First-principles data

- Al8SbAs7 [F-43m, #216], B_Al center, an ordered alloy, on the 16e site with 3 As + 1 Sb neighbours at a mean 2.49 Å: r²SCAN with HSE06 band edges only stable charge state 0.00 e